Calculated properties

## ZnMn4Se8 in F-43m
r²SCAN results
DOS(E_F): 0.34 per eV per atom

## Mg₅Ga₂Sn in I4/mcm
r²SCAN results
DOS(E_F): 0.37 per eV per atom

## Mg₁₃Pt₂ in P1̄
r²SCAN results
DOS(E_F): 0.34 per eV per atom

## Sc5Ti3N8 in R-3m
r²SCAN results
DOS(E_F): 0.27 per eV per atom

## Ca2AgGa2 in C2/m
r²SCAN results
DOS(E_F): 0.51 per eV per atom

## YZrCu₄ in Pmmm
r²SCAN results
DOS(E_F): 0.65 per eV per atom

## La₃Ga₃Al in C2/m
r²SCAN results
DOS(E_F): 0.57 per eV per atom

## ErAl₃ in R3̄m
r²SCAN results
DOS(E_F): 0.28 per eV per atom

## Hf₂Co₃Al in P6₃/mmc
r²SCAN results
DOS(E_F): 0.83 per eV per atom

## Pd₁₅Ga₄Bi in P4/mmm
r²SCAN results
DOS(E_F): 0.66 per eV per atom

## BaPdAs₂ in Cmcm
r²SCAN results
DOS(E_F): 0.30 per eV per atom

## ordered Ga₀.₂₅Al₀.₇₅ in Pmmm
r²SCAN results
DOS(E_F): 0.38 per eV per atom